Computed values

Q: What does rev-vdW-DF2 + harmonic transition-state theory give for outward diffusion of F at the Si-terminated CoSi2(111) surface (the most weakly bound atom of an adsorbed layer of 4.0 F atoms/nm² (2 per cell), with the others left on the surface, from its most stable site 2.58 to 5.16 Å deep to that up to 2.58 Å deep) (remark: not checked against measurements; the thin clean slab is slightly more stable with its upper planes slid; a whole plane shifted sideways, so it may depend on the slab's size; the saddle leads to a state with a displaced host atom)?
A: The base-10 logarithm of the rate constant in s⁻¹ at 200 °C is 9.3, the base-10 logarithm of the rate constant in s⁻¹ at 300 °C is 9.9 and the base-10 logarithm of the rate constant in s⁻¹ at 400 °C is 10.4.

Task: estimate the transition-state theory on ωB97M(2)//PBE0-D3(BJ) with Lindemann falloff result for the gas-phase reaction Si(CH3)3(OH) → Si(CH2)(CH3)2 + H2O (remark: the same calculation in ωB97M-V missed its lab check on main-group rates; the saddle lies below the separated products).
Answer: log10 of the rate coefficient in s⁻¹ at 300 °C with N2 as bath gas at 100 Pa -14.7

Q: What does RPBE + harmonic transition-state theory on rescaled rev-vdW-DF2 geometries and vibrations give for inward diffusion of C at the Ir(100) surface (1.7 C atoms/nm², from its most stable site on the surface to that up to 2.15 Å deep) (remark: the real surface reconstructs, unlike this one)?
A: The base-10 logarithm of the rate constant in s⁻¹ at 200 °C is -14.3, the base-10 logarithm of the rate constant in s⁻¹ at 300 °C is -9.6 and the base-10 logarithm of the rate constant in s⁻¹ at 400 °C is -6.2.

Q: What does transition-state theory on ωB97M-V//PBE0-D3(BJ) with Lindemann falloff give for the gas-phase reaction CF3CHCHC(CF3)O → CF2CCHC(CF3)O + HF (remark: this method missed its lab check on main-group rates)?
A: The log10 of the rate coefficient in s⁻¹ at 300 °C with N2 as bath gas at 100 Pa is -15.3.

Q: What does transition-state theory on ωB97M(2)//PBE0-D3(BJ) with Lindemann falloff give for the gas-phase reaction cyclo[CH2CH2CH2CH2CHCH] → chd + H2 (chd: 1,3-cyclohexadiene) (remark: the same calculation in ωB97M-V missed its lab check on main-group rates)?
A: The log10 of the rate coefficient in s⁻¹ at 300 °C with N2 as bath gas at 100 Pa is -11.2.

Q: What does transition-state theory on r2SCAN+rVV10 give for the reaction Si-H + H2 → Si-H + H2 of one molecule with one Si-H bond in H12Si108 model of a-Si:H with 10% H (at one 1.5 Å bond picked for a low product, with the attacked Si bonded to 1 H and 3 Si, and the leaving H to 1 Si) (remark: not checked against measurements; a learned potential made the glass; other bonds change too; may be several orders of magnitude too high; no tunnelling or back reaction)?
A: The log10(k/s⁻¹) at 25 °C, with the molecule already next to the bond is -32.5.

Task: estimate the transition-state theory on ωB97M(2)//PBE0-D3(BJ) with Lindemann falloff result for the gas-phase reaction Al(CH3CH(CH2)CH3)2(CH3O) → Al(CH3CH(CH2)CH3)(CH3O)(CH3) + CH3CHCH2 (remark: the same calculation in ωB97M-V missed its lab check on main-group rates).
Answer: log10 of the rate coefficient in s⁻¹ at 300 °C with N2 as bath gas at 100 Pa -2.5

Task: estimate the RPBE + harmonic transition-state theory on rescaled rev-vdW-DF2 geometries and vibrations result for inward diffusion of O at the Si-terminated MnP-type RhSi(011) surface (axes b < a < c, 1.3 O atoms/nm², from its most stable site up to 2.15 Å deep to that 2.15 to 4.3 Å deep) (remark: not checked against measurements).
Answer: base-10 logarithm of the rate constant in s⁻¹ at 200 °C 9.3, base-10 logarithm of the rate constant in s⁻¹ at 300 °C 10.0 and base-10 logarithm of the rate constant in s⁻¹ at 400 °C 10.4

Q: What does transition-state theory on ωB97M(2)//PBE0-D3(BJ) with Lindemann falloff give for the gas-phase reaction AlH2(CH3CH(CH3)O) → AlH2(CH3) + CH3CHO (remark: the same calculation in ωB97M-V missed its lab check on main-group rates; the saddle lies below the separated products)?
A: The log10 of the rate coefficient in s⁻¹ at 300 °C with N2 as bath gas at 100 Pa is -2.1.

Q: What does transition-state theory on r2SCAN+rVV10 give for the reaction Si-N + H2O → Si-OH + H-N of one molecule with one Si-N bond in non-crystalline SiCN hydrogenated to 21 at.% H (cell formula Si46N32C26H28) (for one typical Si–N bond of length 1.81 Å, Si bound to 3 N and 1 C, departing N bound to 3 Si, Si–N–Si angles of 113° and 121° to this bond) (remark: not checked against measurements; the glass is a bond-switching model; other bonds change too; this glass's gap and easiest reactions may be those of defects; the highest of 2 saddles; rough, as the saddle's unstable mode wasn't resolved; no tunnelling or back reaction)?
A: The log10(k/s⁻¹) at 400 °C, with the molecule already next to the bond is -1.8, the log10 of the number of reactions per bond per second at 400 °C when equilibrated with the gas at 1 bar is -7.7, the log10(k/s⁻¹) at 900 °C, with the molecule already next to the bond is 4.3 and the log10 of the number of reactions per bond per second at 900 °C when equilibrated with the gas at 1 bar is -2.4.

Q: What does BEEF-vdW + harmonic transition-state theory on rescaled rev-vdW-DF2 geometries and vibrations give for inward hopping of O at the Rh (111) facet (O coverage 1.8 atoms/nm², from the most stable surface site to the most stable subsurface site up to 2.15 Å deep)?
A: The base-10 logarithm of the rate constant in s⁻¹ at 200 °C is -20.6, the base-10 logarithm of the rate constant in s⁻¹ at 300 °C is -14.8 and the base-10 logarithm of the rate constant in s⁻¹ at 400 °C is -10.7.

Q: What does transition-state theory on r2SCAN+rVV10 give for the reaction Si-N + H2O → Si-OH + H-N of one molecule with one Si-N bond in amorphous Si2N2O (at one 1.75 Å bond picked as typical, with the attacked Si bonded to 4 N, and the leaving N to 3 Si at angles of 109° and 121° to the bond) (remark: not checked against measurements; a learned potential made the glass; may be several orders of magnitude too high; the attacked bond doesn't fully break; no tunnelling or back reaction)?
A: The log10(k/s⁻¹) at 25 °C, with the molecule already next to the bond is -27.2 and the log10 of the number of reactions per bond per second at 25 °C when equilibrated with the gas at 1 bar is -29.9.

Task: estimate the transition-state theory on PBE0-D3(BJ) with Lindemann falloff result for the gas-phase reaction Al(CH3CH(CH3)O)I2 → AlHI2 + CH3C(CH3)O (remark: the same calculation in ωB97M-V missed its lab check on main-group rates; the saddle lies below the separated products).
Answer: log10 of the rate coefficient in s⁻¹ at 300 °C with N2 as bath gas at 100 Pa 2.0

Task: estimate the transition-state theory on CCSD(T)//PBE0-D3(BJ) with Lindemann falloff result for the gas-phase reaction BH2OH → BHO + H2 (remark: the same calculation in ωB97M-V missed its lab check on main-group rates).
Answer: log10 of the rate coefficient in s⁻¹ at 300 °C with N2 as bath gas at 100 Pa -9.9

Q: What does transition-state theory on r2SCAN-D4//PBE0-D3(BJ) with Lindemann falloff give for the gas-phase reaction SiH3N(C(CH3)(NCH(CH3)2))(CH(CH3)2) → CH3CH(CH3)NC(CH3)NC(CH3)CH3 + SiH4 (remark: the same calculation in ωB97M-V missed its lab check on main-group rates)?
A: The log10 of the rate coefficient in s⁻¹ at 300 °C with N2 as bath gas at 100 Pa is -5.7.

Q: What does transition-state theory on r2SCAN+rVV10 give for the reaction Mg-O + H2O → Mg-OH + H-O of one molecule with one Mg-O bond in CaMgSi2O6 in non-crystalline form (at one 2.01 Å bond picked as typical, with the attacked Mg bonded to 6 O, and the leaving O to 1 Si, 2 Mg and 1 Ca at angles of 100°, 110° and 126° to the bond) (remark: not checked against measurements; a learned potential made the glass; other bonds change too; the search is unsure in glasses with a metal; includes the molecule's move from another atom, where it may react more easily; the attacked bond doesn't fully break; no tunnelling or back reaction)?
A: The log10(k/s⁻¹) at 400 °C, with the molecule already next to the bond is 5.6 and the log10(k/s⁻¹) at 900 °C, with the molecule already next to the bond is 8.9.